[optB88-vdW//r2SCAN+rVV10] non-crystalline Si3N4 with 4.3 surface NH2 and 4.3 surface NH per square nanometer, reaction C6H5S* + H2O → PhSH + OH* at a full inhibitor layer of benzenethiol (bound by PhSH + NH2* → C6H5S* + NH3; 3.4 per nm²), 1.16 nm² cell (remark: r2SCAN+rVV10 missed its lab check on layers' densities and losses; its edge-sharing tetrahedra may be unusually reactive; one patch of a glass that a learned potential made; the slab has a lower form): transition-state energy relative to the adsorbed state = 1.13 eV, apparent barrier (transition state vs. separated reactants) = 0.81 eV, ΔE, separated reactants → adsorbed products = -0.74 eV, reaction energy to the fully separated products, referenced to the separated reactants = 0.09 eV, desorption energy of the gaseous by-product = 0.83 eV
[HSE06-D3(BJ)//r2SCAN+rVV10 with a ωB97M-V cluster correction] Si(111):F with one F per top Si, etch step (*Si)3Si• + CH3Cl(g) → (*Si)3SiCl + CH3(g) (the dangling bond taking Cl from CH3Cl), 1.15 nm² cell (remark: r2SCAN+rVV10 missed its lab check on barriers; semilocal DFT tends to lower or remove radicals' barriers): intrinsic barrier from the adsorbed state = 0.53 eV, energy of the transition state relative to the isolated reactants = 0.22 eV, reverse activation energy from the adsorbed products = 0.80 eV, effective barrier including desorption, defined as the largest rise from any state to a later state = 0.53 eV
[RPBE//r2SCAN+rVV10] (2×1) Ge(100) with one bromine atom chemisorbed on each atom of the surface dimers, etch step (*Ge)2GeBr2 + HF(g) → (*Ge)GeBr2F + *GeH (HF breaking the Ge-Ge back bond; once the site has reacted with 1 Br2), 1.28 nm² cell (remark: r2SCAN+rVV10 missed its lab check on barriers; a barrierless path may exist; a higher saddle may lie on the way; includes the strain of a crowded layer; other bonds change too; the saddle covers only a later part of the step): ΔE‡ relative to the adsorbed reactants = -0.20 eV, E(TS) − E(separated reactants) = 0.16 eV, overall activation energy (maximum energy increase from any state to any subsequent state) = 0.36 eV
[ωB97M-V//r2SCAN+rVV10] amorphous HfO2 with 6.7×10¹⁴ OH/cm², reaction SiMe2(tBu)(NMe2) → SiMe2(tBu)* + NMe2* (with further changes of bonds; SiMe2(tBu)(NMe2) = (tert-butyl)(dimethylamino)dimethylsilane), 1.19 nm² cell (remark: r2SCAN+rVV10 missed its lab check on barriers; a lower path may exist; one patch of a glass that a learned potential made): transition-state energy relative to the adsorbed state = 2.09 eV, apparent barrier (transition state vs. separated reactants) = 0.86 eV